## YAl2N3 (space group Cmc2_1, No. 36)
r2SCAN meta-GGA results
maximum thickness-extensional electromechanical coupling k_t²: 6.0 %
maximum longitudinal piezoelectric strain coefficient: 8.9 pC/N
largest e_33 over all crystal orientations: 1.66 C/m²
max. clamped-film piezoelectric constant e31,f: 1.56 C/m²
highest longitudinal piezoelectric g constant: 53.0 mV m/N
(e31,f²/ε)_max: 15.7 GPa